Simulation summary

Cd$_2$SnPbAs$_4$ in #121 by LDA => E$_{form}$ -0.02 eV per atom
IrAg$_7$ in #225 by GGA-PBEsol => Poisson's ratio (Voigt–Reuss–Hill average) 0.375, longitudinal wave speed c$_L$ in a polycrystal 4.012 km/s, speed of sound (shear waves, polycrystal) 1.794 km/s, elastic-constant Debye temperature T$_D$ 238.1 K
RbTl2NbSe4 in I-42m, at 3 GPa by HSE => calculated minimum vertical band gap 2.412 eV
LiRh$_2$Al in #225 by HSE => volume per atom 12.5 Å³/atom
CsKBrI in #160, -1% uniaxial strain along [0001] by PBEsol+D3 => elastic strain energy 0.143 meV atom⁻¹, uniaxial stress (tension positive) -0.106 GPa
alpha-Ga2O3 in R-3c, +3% uniaxial strain along [1-100] by WC => calculated band gap 2.55 eV [experiment: unstrained Ga2O3 (α, corundum, R-3c): band gap 5.1 eV]
NbWV$_2$Ge$_2$ in #99 by OFR2 => volume per atom 14.7 Å³/atom
Al$_3$GaSe$_2$S$_2$ in #6 by r²SCAN (remark: doubtful: it includes the strain energy of another functional's geometry) => E$_{form}$ -0.88 eV per atom
SrCa$_2$Sb$_2$ in #164 by PET-OMat-S+D3(BJ) (machine-learned potential) => isotropic shear modulus μ (Hill approximation) 16.78 GPa, Young's modulus (Voigt–Reuss–Hill average) 42.88 GPa, elastic stiffness coefficient c$_{11}$ 60.78 GPa, elastic stiffness coefficient c$_{12}$ 26.41 GPa, elastic stiffness coefficient c$_{13}$ 25.74 GPa, elastic stiffness coefficient c$_{33}$ 31.33 GPa
Sc$_3$Al$_2$GaN$_6$ in #156 by r²SCAN => effective mass of electrons 0.29 m_e
beta-beryllia, +4.5% biaxial strain in the (110) plane by GGA-PBEsol => softest optical mode frequency at q = 0 (negative if unstable) 194.2 cm⁻¹, average high-frequency dielectric constant 3.087, isotropically averaged refractive index n(λ → ∞) 1.757 [experiment: unstrained BeO (P63mc): electronic permittivity 2.95 (square of refractive index); unstrained BeO (bromellite (wurtzite type), P63mc): refractive index 1.719 (at 589 nm)]
Al$_4$SiGe$_3$P$_4$ in #8, -2% biaxial strain in the (001) plane by r²SCAN (remark: doubtful) => average high-frequency dielectric constant 9.543, isotropically averaged refractive index n(λ → ∞) 3.089
Pd$_2$Au$_3$In$_3$ in #189 by HSE => elastic stiffness coefficient c$_{33}$ 127.3 GPa, elastic stiffness coefficient c$_{44}$ 49.43 GPa, Poisson's ratio (Voigt–Reuss–Hill average) 0.345, longitudinal wave speed c$_L$ in a polycrystal 3.627 km/s, speed of sound (shear waves, polycrystal) 1.766 km/s, elastic-constant Debye temperature T$_D$ 223.7 K
ZrSnO4 in I41md by r²SCAN => E$_{form}$ -2.74 eV per atom
SrCa$_2$O$_3$ in #71 by rigid-ion Morse (force field) => volume per atom 15.9 Å³/atom
Ti$_4$WCo$_3$ in #123 by EAM (force field) => elastic stiffness coefficient c$_{44}$ 91.73 GPa, Poisson's ratio (Voigt–Reuss–Hill average) 0.346, longitudinal wave speed c$_L$ in a polycrystal 5.270 km/s, speed of sound (shear waves, polycrystal) 2.557 km/s, elastic-constant Debye temperature T$_D$ 347.4 K